Computed values

Calculations on an In atom (neighbours O at 2.07, 2.11, 2.22, 2.22 and 2.29 Å; nearest metal Ga at 2.79 Å; 5.17 Å from the defect) at an O vacancy (charge +1; the missing O was bonded to 1 In, 1 Ga and 1 Zn; nearest metals Ga at 1.6 Å, Zn at 2.4 Å, In at 3.3 Å, Zn at 3.3 Å and Zn at 3.4 Å) in low-density amorphous structure of InGaZnO₄ at 5.24 grams per cubic centimetre with DFT-r2SCAN (remark: a learned potential made the glass; this form is never the stable one in HSE06) yield a net s spin on the atom (in its PAW sphere) of 0.002 electrons, a net p spin on the atom (in its PAW sphere) of 0.001 electrons and a net d spin on the atom (in its PAW sphere) of 0.000 electrons.